DFT results

RPBE//rev-vdW-DF2 gives decomposition of AlH₃(N(CH₃)₃)* into AlH₂(N(CH₃)₃)* and H* on Ir(111) with a preadsorbed Cl layer of 6.8 nm⁻² (1.03 nm² cell) (remark: the saddle has no imaginary mode on a rigid slab; the clean surface's value is doubtful) an energy of the transition state less that on the clean surface, both relative to the gas of 0.03 eV.